Calculated properties

Calculations on AgCNS (C2/c, #15) with PBEsol (remark: doubtful: it relaxed to a cell whose proportions differ from the given one's by over 8%) yield an electron band mass of 0.57 mₑ. Calculations on Y₂S₂Te (P3̄m1, #164) with HSE06 yield an electron band mass of 0.58 mₑ. With PBEsol, we obtain for LaNa₃Se₃ (lanthanum sodium selenide) (R3̄, #148) an electron band mass of 0.32 mₑ. Calculations on Ga2Se2Te (I41md) (+1.5% biaxial strain in the (001) plane) with HSE06 (remark: doubtful) yield an electron band mass of 0.19 mₑ. Calculations on the Cs-Na-In-Bi compound CsNaInBi (R3m, #160) with PBEsol yield an electron band mass of 0.34 mₑ. With r²SCAN, we obtain for CaGdPTe (R3m, #160) an electron band mass of 0.33 mₑ. With HSE06, we obtain for NaBaTiBiO₆ (F4̄3m, #216) (-0.5% biaxial strain parallel to (001)) (remark: doubtful) an electron band mass of 0.35 mₑ. Calculations on Mg₂SbAs₃ (Cmc2₁, #36) with PBEsol yield an electron band mass of 0.36 mₑ. Calculations on Mg2SnGeP4 (I-4) with r²SCAN (remark: doubtful) yield an electron band mass of 0.45 mₑ. With HISS, we obtain for Cu₂MnSnS₄ (copper manganese tin sulfide) (Fmm2, #42) an electron band mass of 0.27 mₑ. Calculations on wurtzite boron phosphide (P6₃mc, #186) (applied [11̄00]–[112̄0] shear of +2.25%) with HSE06 (remark: doubtful) yield an electron band mass of 0.30 mₑ. In experiments on unstrained BP (zincblende, F-43m), the electron mass is 0.67 m_e (300 K). Calculations on W₄SeTe₇ (P3m1, #156) with vdW-DF2 (remark: doubtful: the gap is so narrow that the bands may be inverted) yield an electron band mass of 0.62 mₑ. With HSE06, we obtain for Rb3RhH6 (Fm-3m) (at 1.5 GPa) an electron band mass of 0.53 mₑ. With revTPSS, we obtain for ilmenite-type ZnTiO3 (R-3) (+1% uniaxial strain along [0001]) an electron band mass of 2.73 mₑ. With mBJ, we obtain for MgCd₃STe₃ (R3m, #160) an electron band mass of 0.23 mₑ. With LAK, we obtain for Pb₃Ge₅Se₂Te₆ (Cm, #8) (uniaxially strained by -1% along [100]) an electron band mass of 0.44 mₑ.